First-principles data

a-InGaZnO4 (cooling rate 270 K/ps), O atom (bonded to 1 In, 1 Ga and 1 Zn at 1.85 to 2.15 Å), quenched structure 5, no defects / r2SCAN with semicore states (remark: such values missed their lab check; a learned potential made the glass) / NQCC C_Q for ¹⁷O: 4.51 MHz